Computed values

Compound & Symmetry & Method & Result \\
\hline
K₃NaV₂Cl₉ & No. 12 & r2SCAN+U+rVV10 & hull distance 40 meV per atom; density ρ 2.52 g/cm³ \\
YSc₄Se₅ & No. 71 & DFT-r2SCAN & abs. cross section per particle volume (small sphere in water, 400–700 nm) 42 μm²/μm³; abs. cross section per particle volume (small sphere in water, 700–1350 nm) 9.5 μm²/μm³ \\
Tl₂NiCl₈ & No. 12 & r2SCAN+U+rVV10 & shortest Ni–Cl distance 2.39 Å; shortest Tl–Cl distance 2.50 Å \\
CrSb3(PO4)6 & R3 & r2SCAN+U & per-atom electron population of the occupied Cr(3d) states 4.0; normalized first moment of the occupied Cr 3d projected density of states about the VBM -1.97 eV; per-atom electron population of the occupied Sb(5s) states 0.6; normalized first moment of the occupied Sb 5s projected density of states about the VBM -11.32 eV; per-atom electron population of the occupied Sb(5p) states 1.1; normalized first moment of the occupied Sb 5p projected density of states about the VBM -7.92 eV \\